At the HSE06 ΔSCF on r2SCAN+rVV10 geometries level, a Cl atom (bonded to Hf of the surface; accepting an H bond from O; Cl-surface Hf 2.60 Å) of reacted Si2Cl6 (split into Cl4Si2 (on O) and 2 × Cl (on Hf)) on (-111)-oriented monoclinic HfO2 with a hydroxylated surface holding 2.3 terminal OH, 2.3 bridged OH and 2.3 H2O per square nanometre (coverage 0.76 per nm²) (remark: its lab check passed, but had no case like this; other products may be lower) shows a core-level Cl 2p3/2 binding energy (from the vacuum level of the adsorbate-free surface, calibrated to one measured line) of 203.16 eV.

At the PBEsol ΔSCF on r2SCAN+rVV10 geometries level, a Cl atom (bonded to Si; one of 2 alike) of intact adsorbed SiCl2 on Ru(0001), with a full layer of H in fcc hollows (coverage 0.99 per nm²) (remark: its lab check passed, but had no case like this; a bond of the surface opens) shows a core-level Cl 2p3/2 binding energy (from the Fermi level, calibrated to one measured line) of 198.87 eV.

At the HSE06 ΔSCF on r2SCAN+rVV10 geometries level, a Cl atom (bonded to Ga; one of 3 alike) of intact adsorbed GaCl3 on OH/H-terminated Si(100)-(2×1) (one of each per dimer, all OH on the same side of the dimer row) (coverage 0.85 per nm²) (remark: its lab check passed, but had no case like this; the surface is metastable, as it has a lower form) shows a core-level Cl 2p3/2 binding energy (from the vacuum level of the adsorbate-free surface, calibrated to one measured line) of 203.57 eV.

At the PBEsol ΔSCF on r2SCAN+rVV10 geometries level, a Cl atom (bonded to Al, and to Ge of the surface) of intact adsorbed AlCl3 on clean Ge(100)-p(2×2) with buckled dimers (coverage 0.78 per nm²) (remark: its lab check passed, but had no case like this) shows a core-level Cl 2p3/2 binding energy (from the vacuum level of the adsorbate-free surface, calibrated to one measured line) of 203.94 eV.

According to PBEsol ΔSCF on r2SCAN+rVV10 geometries, a Cl atom (in Cl3Hf; bonded to Hf; one of 3 alike) of the adsorbed product of the step C-H* + HfCl4 → C-HfCl3* + HCl on diamond (111) capped by a monolayer of H, one on each top C (coverage 1.14 per nm²) (remark: its lab check passed, but had no case like this; the product may have lower forms) has a core-level Cl 2p3/2 binding energy (from the vacuum level of the adsorbate-free surface, calibrated to one measured line) of 203.85 eV.

At the HSE06 ΔSCF on r2SCAN+rVV10 geometries level, a Cl atom (in HCl; bonded to H, and to Zr of the surface; accepting an H bond from O, donating an H bond to O) of reacted SOCl2 (split into OS (on O and Zr), HCl (with H from the slab, on Zr) and Cl (on Zr)) on hydroxylated monoclinic ZrO2(-111), with 4.5 bridging OH per nm² (coverage 0.75 per nm²) (remark: its lab check passed, but had no case like this; other products may be lower) shows a core-level Cl 2p3/2 binding energy (from the vacuum level of the adsorbate-free surface, calibrated to one measured line) of 204.95 eV.

According to PBEsol ΔSCF on r2SCAN+rVV10 geometries, a Cl atom (bonded to B) of intact adsorbed BCl3 on bare amorphous Al2O3 (coverage 0.90 per nm²) (remark: its lab check passed, but had no case like this; one small patch, and a learned potential made the glass; at best metastable, as a reacted form is lower; a bond of the surface opens) has a core-level Cl 2p3/2 binding energy (from the vacuum level of the adsorbate-free surface, calibrated to one measured line) of 205.16 eV.

According to HSE06 ΔSCF on r2SCAN+rVV10 geometries, a Cl atom (bonded to Hf, and to Ti of the surface; one of 3 alike) of intact adsorbed HfCl4 on hydroxylated (001) surface of anatase TiO2 with 4.7 terminal OH groups per nm² (coverage 0.78 per nm²) (remark: its lab check passed, but had no case like this; the real surface's full reconstruction is left out) has a core-level Cl 2p3/2 binding energy (from the vacuum level of the adsorbate-free surface, calibrated to one measured line) of 204.34 eV.